Calculated properties

With vdW-DF-C09, we obtain for tetragonal RuO4 (I-42m) (under 1.5 GPa) a volume of 13.6 Å³ per atom. Calculations on Hf2N (P-3m1) with MACE-MPA-0 (machine-learned potential) yield a volume of 15.6 Å³ per atom. With HSE06 hybrid DFT, we obtain for cubic PdNiSb (F-43m) a volume of 16.9 Å³ per atom. With N12, we obtain for half-Heusler HfIrBi (F-43m) a volume of 21.6 Å³ per atom.